First-principles data

formula, symmetry, system, theory, remark, Seebeck coefficient at 300 K (doping 1e+18 per cm³) [μV/K], Seebeck coefficient at 300 K (doping 1e+19 per cm³) [μV/K], Seebeck coefficient at 300 K (doping 1e+20 per cm³) [μV/K], Seebeck coefficient at 300 K (doping 1e+21 per cm³) [μV/K]
Cs2KRh(CN)6, #14, holes, HSE06+SOC, "The holes are so heavy that they may hop rather than move in bands, which the calculation assumes", 757, 558, 359, 150
Cu2ZrSe3, #12, electrons, r²SCAN+SOC, "The undoped crystal's own electrons and holes change the coefficient by 10 μV/K or more up to 10¹⁸ per cm³ at 600 K and up to 10¹⁹ at 900 K, and the second set's often at heavier doping and lower temperature too. Those values hang on the gap, and on giving electrons and holes the same relaxation time. r2SCAN usually makes a gap too narrow. HSE06 gives these bands a gap of 1.01 eV", -510, -314, -140, -17
pyrargyrite (silver orthothioantimonite), #161, electrons, r²SCAN+SOC, "The undoped crystal's own electrons and holes change the coefficient by 10 μV/K or more up to 10¹⁸ per cm³ at 900 K, and the second set's often at heavier doping and lower temperature too. Those values hang on the gap, and on giving electrons and holes the same relaxation time. r2SCAN usually makes a gap too narrow. HSE06 gives these bands a gap of 1.64 eV", -494, -299, -133, -43
lithium titanosilicate, #129, electrons, HSE06+SOC, -, -668, -470, -276, -112
Ca2Nb2O7, Cmc21, holes, HSE06+SOC, -, 676, 478, 282, 93
Y2SnSe4, #12, electrons, r²SCAN+SOC, "The undoped crystal's own electrons and holes change the coefficient by 10 μV/K or more up to 10¹⁸ per cm³ at 900 K, and the second set's often at heavier doping and lower temperature too. Those values hang on the gap, and on giving electrons and holes the same relaxation time. r2SCAN usually makes a gap too narrow. HSE06 gives these bands a gap of 1.20 eV", -546, -349, -164, -38
CdIn4As4Se, #160, holes, HSE06+SOC, -, 354, 170, 66, 36
anatase titanium(IV) oxide, #141, holes, HSE06+SOC, -, 671, 473, 278, 119